Simulation summary

Cd$_{2}$ZnBaO$_{4}$ (space group P4/mmm) by DFT-PBE -> theoretical density 6.388 g cm⁻³, ⟨d$_{NN}$⟩ 2.323 Å, length of lattice vector a 4.356 Å, unit-cell edge length c 6.735 Å, average distance from the Zn site to its 8 nearest neighbors 2.651 Å
CoSbS$_{2}$Te$_{2}$ (space group P$\bar{6}$m2) by PET-OMat-S (machine-learned potential) (remark: without LO-TO splitting) -> maximum zone-center phonon frequency (no LO-TO splitting) 381 cm^-1